DFT results

## Al2Ni9Sb (P4/mmm)
r2SCAN results
Sb 5p electron count per atom (filled states): 3.5
occupied Sb 5p band center relative to the Fermi level: -5.50 eV

## AgAs2NbO8 (P-3m1)
r2SCAN results
Ag 4d electron count per atom (filled states): 10
centroid of the occupied Ag 4d PDOS (E_VBM = 0): -0.73 eV
Nb 4d electron count per atom (filled states): 2.5
centroid of the occupied Nb 4d PDOS (E_VBM = 0): -4.86 eV
As 4s electron count per atom (filled states): 0.5
centroid of the occupied As 4s PDOS (E_VBM = 0): -9.06 eV

## RhZn3 (Pm-3m)
r2SCAN results
Rh 4d electron count per atom (filled states): 8.9
occupied Rh 4d band center relative to the Fermi level: -2.63 eV
Zn 3d electron count per atom (filled states): 10
occupied Zn 3d band center relative to the Fermi level: -7.83 eV

## AuPu2Tc (P4/mmm)
r2SCAN results
Au 5d electron count per atom (filled states): 9.6
occupied Au 5d band center relative to the Fermi level: -4.79 eV

## BaMg8Sr3 (P3m1)
r2SCAN results
Ba 5p electron count per atom (filled states): 6.0
occupied Ba 5p band center relative to the Fermi level: -14.09 eV

## YP5 (P21/m)
r2SCAN results
Y 4d electron count per atom (filled states): 1.8
centroid of the occupied Y 4d PDOS (E_VBM = 0): -2.75 eV
P 3p electron count per atom (filled states): 3.5
centroid of the occupied P 3p PDOS (E_VBM = 0): -3.80 eV

## Al3CuIr2Sc3 (P-62m)
r2SCAN results
Sc 3d electron count per atom (filled states): 1.8
occupied Sc 3d band center relative to the Fermi level: -2.46 eV
Ir 5d electron count per atom (filled states): 8.2
occupied Ir 5d band center relative to the Fermi level: -2.91 eV
Cu 3d electron count per atom (filled states): 9.7
occupied Cu 3d band center relative to the Fermi level: -4.02 eV

## VNi5Pt6 (Cmmm)
r2SCAN results
V 3d electron count per atom (filled states): 3.8
occupied V 3d band center relative to the Fermi level: -2.82 eV
Ni 3d electron count per atom (filled states): 8.7
occupied Ni 3d band center relative to the Fermi level: -2.02 eV
Pt 5d electron count per atom (filled states): 9.0
occupied Pt 5d band center relative to the Fermi level: -3.97 eV

## shandite-type Ni3Sn2S2 (R-3m)
r2SCAN results
S 3p electron count per atom (filled states): 4.6
occupied S 3p band center relative to the Fermi level: -4.73 eV

## ScAlCO (R-3m)
r2SCAN results
Sc 3d electron count per atom (filled states): 1.4
centroid of the occupied Sc 3d PDOS (E_VBM = 0): -4.57 eV
Al 3p electron count per atom (filled states): 1.4
centroid of the occupied Al 3p PDOS (E_VBM = 0): -5.92 eV
C 2p electron count per atom (filled states): 3.8
centroid of the occupied C 2p PDOS (E_VBM = 0): -2.59 eV

## Tl2Pb3Br8 (C2/m)
r2SCAN+rVV10 results
Tl 6s electron count per atom (filled states): 2.0
centroid of the occupied Tl 6s PDOS (E_VBM = 0): -3.58 eV
Tl 6p electron count per atom (filled states): 0.8
Pb 6s electron count per atom (filled states): 2.0
centroid of the occupied Pb 6s PDOS (E_VBM = 0): -6.57 eV
Pb 6p electron count per atom (filled states): 1.4

## Cl7SeZr3 (P3m1)
r2SCAN+rVV10 results
Zr 4d electron count per atom (filled states): 2.7
Se 4p electron count per atom (filled states): 4.4
centroid of the occupied Se 4p PDOS (E_VBM = 0): -2.86 eV
Cl 3p electron count per atom (filled states): 5.4
centroid of the occupied Cl 3p PDOS (E_VBM = 0): -4.67 eV

## BBr4Li (P-42c)
r2SCAN+rVV10 results
B 2p electron count per atom (filled states): 2.2
Br 4p electron count per atom (filled states): 5.2
centroid of the occupied Br 4p PDOS (E_VBM = 0): -1.67 eV

## C9H12O4 (P1)
r2SCAN+rVV10 results
C 2p electron count per atom (filled states): 2.7
centroid of the occupied C 2p PDOS (E_VBM = 0): -4.64 eV
H 1s electron count per atom (filled states): 0.7
centroid of the occupied H 1s PDOS (E_VBM = 0): -4.78 eV
O 2p electron count per atom (filled states): 4.6
centroid of the occupied O 2p PDOS (E_VBM = 0): -3.71 eV

## Cr3Fe2O12 (P-1)
r2SCAN+U results
Fe 3d electron count per atom (filled states): 5.6
centroid of the occupied Fe 3d PDOS (E_VBM = 0): -5.64 eV
Cr 3d electron count per atom (filled states): 3.9
centroid of the occupied Cr 3d PDOS (E_VBM = 0): -3.77 eV
O 2p electron count per atom (filled states): 4.7
centroid of the occupied O 2p PDOS (E_VBM = 0): -2.42 eV

## PtZn5Zr (P4/mmm)
r2SCAN results
Zr 4d electron count per atom (filled states): 4.0
occupied Zr 4d band center relative to the Fermi level: -1.93 eV
Pt 5d electron count per atom (filled states): 9.3
occupied Pt 5d band center relative to the Fermi level: -3.62 eV
Zn 3d electron count per atom (filled states): 10
occupied Zn 3d band center relative to the Fermi level: -7.25 eV